{"formula": "SrMnFeC2", "sg": "I-4m2", "xc": "r2SCAN meta-GGA", "CIELAB lightness L*": 71, "CIELAB a*": 0.00, "CIELAB b* (+ yellow, − blue)": 10, "chroma (C*ab)": 10}
{"formula": "Li6NpO6", "sg": "R-3m, no. 166", "case": "237Np nuclear gamma resonance (NGR) spectrum", "xc": "r2SCAN meta-GGA", "chemical isomer shift of neptunium with respect to NpAl2 [mm/s]": -63}
{"formula": "C13H13F3O3S", "sg": "Cc", "xc": "r2SCAN+rVV10", "density of states effective mass for electrons [m₀]": 15, "effective density of states at the conduction band edge at 300 K [cm⁻³]": 1.5e+21, "gap to the next-higher conduction band [eV]": 0.00, "effective mass (holes) [m₀]": 38, "density-of-states mass md* for holes [m₀]": 18, "effective density of states in the valence band at 300 K [cm⁻³]": 1.8e+21}
{"formula": "SrLa2Ag3", "sg": "P4/mmm, no. 123", "xc": "r2SCAN meta-GGA", "average volume of strontium atoms by Bader partitioning [Å³]": 21.8, "average volume of lanthanum atoms by Bader partitioning [Å³]": 24.9, "average volume of silver atoms by Bader partitioning [Å³]": 33.0}
{"formula": "ordered Ba0.8125Sr0.1875", "sg": "Amm2, no. 38", "xc": "r2SCAN meta-GGA", "atomic volume [Å3/atom]": 65.0}
{"formula": "Cs2SrPuO4", "sg": "P2/m, no. 10", "xc": "r2SCAN meta-GGA", "Pu-site μ_spin magnitude (incl. SOC) [μ_B]": 3.37}
{"formula": "BiCuP2Se6", "sg": "P-31c", "xc": "r2SCAN+rVV10", "bismuth electric field gradient (Vzz) [×10²¹ V/m²]": 1.41, "Bi quadrupolar asymmetry parameter ηQ": 0.00, "magnitude of e²qQ/h at the Bi site [MHz]": 14.4, "highest NQR transition frequency for Bi [MHz]": 2.40, "copper electric field gradient (Vzz) [×10²¹ V/m²]": -0.83, "Cu quadrupolar asymmetry parameter ηQ": 0.00}
{"formula": "Sc11Ag4Al9", "sg": "Cmmm, no. 65", "xc": "r2SCAN meta-GGA", "computed band gap [eV]": 0.00}
{"formula": "NaAgPuCl6", "sg": "P-31c, no. 163", "xc": "r2SCAN+U", "atomic volume [Å3/atom]": 26.7}
{"formula": "Ti4ZnC2Sb", "sg": "P-6m2", "xc": "r2SCAN meta-GGA", "average volume of titanium atoms by Bader partitioning [Å³]": 9.9, "average volume of zinc atoms by Bader partitioning [Å³]": 22.4, "average volume of carbon atoms by Bader partitioning [Å³]": 13.7, "average volume of antimony atoms by Bader partitioning [Å³]": 25.0}
{"formula": "Mn3O4F2", "sg": "P-1, no. 2", "xc": "r2SCAN+U", "net magnetic moment μ [μB per atom]": 0.00}
{"formula": "SrCrTi(PO4)3", "sg": "R3c", "xc": "r2SCAN+U", "density of states effective mass for electrons [m₀]": 9.0, "effective density of states at the conduction band edge at 300 K [cm⁻³]": 6.7e+20, "spacing of the two lowest conduction bands in the spin channel of the CBM [eV]": 0.00, "density-of-states mass md* for holes [m₀]": 27, "effective density of states in the valence band at 300 K [cm⁻³]": 3.5e+21, "VB1–VB2 splitting in the spin channel of the VBM [eV]": 0.00}
{"formula": "Zr6AsS2", "sg": "Pnnm, no. 58", "xc": "r2SCAN meta-GGA", "maximum ρλ over the transport axes [×10⁻¹⁶ Ω m²]": 38.5}
{"formula": "Na3UNp2N6", "sg": "C2/m, no. 12", "xc": "r2SCAN meta-GGA", "valence band edge splitting ΔEv between spin channels [eV]": 1.26, "energy separation between the spin-up and spin-down conduction band minima [eV]": 0.54}
{"formula": "TlBa2LaO5", "sg": "Cmc21, no. 36", "xc": "r2SCAN meta-GGA", "thallium electric field gradient (Vzz) [×10²¹ V/m²]": -13.6, "Tl quadrupolar asymmetry parameter ηQ": 0.95, "lanthanum electric field gradient (Vzz) [×10²¹ V/m²]": -16.0, "La quadrupolar asymmetry parameter ηQ": 0.66, "magnitude of e²qQ/h at the La site [MHz]": 79.5, "highest NQR transition frequency for La [MHz]": 16.2}
{"formula": "Li2ZrF6", "sg": "P21/c", "xc": "r2SCAN shifted to the HSE06 gap", "threshold energy for direct absorption of 1 per micrometer [eV]": 8.70, "computed blueshift of the absorption onset from the bandgap [eV]": 0.09, "threshold energy for direct absorption of 10 per micrometer [eV]": 8.89, "α_dir(589 nm) [per μm]": 0.00, "maximum theoretical PV efficiency for a 0.5-micrometer-thick absorber (direct absorption only) [%]": 0.0}